Computed values

r²SCAN-L predicts that RhCu2Ga (space group P4/mmm, no. 123) has a density of states N(E) averaged over approximately E_F ± 0.2 eV of 0.221 states/eV per atom and a mean Fermi speed of 6.723 10⁵ m/s.